DFT results

## orthopyroxene zinc metasilicate
r2SCAN results
heat of formation: -2.5 eV per atom
measured: formation enthalpy -1232 kJ/mol, or -2.554 eV/atom (orthorhombic)

## La3Re2O9 (P-1, #2)
r2SCAN results
heat of formation: -2.9 eV per atom

## chromium(III) sulfate (R-3, #148)
r2SCAN+U results
heat of formation: -1.8 eV per atom
measured: formation enthalpy -695.7 kcal/mol (298 K)

## Pb4ScSb3O13 (R3m)
r2SCAN results
heat of formation: -1.8 eV per atom

## CuAl5S8 (F-43m, #216)
r2SCAN results
heat of formation: -1.2 eV per atom

## BeSnN2 (Pna2_1, #33)
r2SCAN results
heat of formation: -0.5 eV per atom

## NiAl2Cl8 (C2/c)
r2SCAN+U+rVV10 results
heat of formation: -1.5 eV per atom

## Ag2Ga2TeSe3 (C2, #5)
r2SCAN+rVV10 results
heat of formation: -0.5 eV per atom

## MnF2 (Pbcn)
r2SCAN+U results
heat of formation: -3.0 eV per atom
measured: MnF2 (P42/mnm): formation enthalpy -190 kcal/mol (298 K)

## Ca3CoScO6 (R-3c)
r2SCAN+U results
heat of formation: -3.0 eV per atom

## CaNi3(P2O7)2 (P2_1/c, #14)
r2SCAN+U results
heat of formation: -2.4 eV per atom

## SrYGa3O7 (Cmm2, #35)
r2SCAN results
heat of formation: -2.7 eV per atom